{"compound": "orthorhombic ScInN₂", "space_group": "#26", "method": "LAK", "calculated E_g^dir [eV]": 2.921}